Computed values

Q: What does DFT (PBEsol) give for an ordered alloy with As substituting for 1 of 32 Si atoms in elemental silicon [Fd-3m, #227] (I-43m Si31As simulation cell, zero net charge)?
A: The mean lattice constant a (of the host's cell) is 5.435 Å.